Q: What does PBEsol+SOC give for HfV in Pm$\bar{3}$m (remark: doubtful: it includes the strain energy of another functional's geometry)?
A: The ΔE$_{mix}$ vs. Im$\bar{3}$m V and Im$\bar{3}$m Hf is 131.1 meV/atom.